BeCu$_{2}$GeS$_{4}$ in I$\bar{4}$2m, #121 by r2SCAN meta-GGA => energy of formation -0.59 eV/atom
Y2In2Se in R-3m by r2SCAN meta-GGA => energy of formation -0.93 eV/atom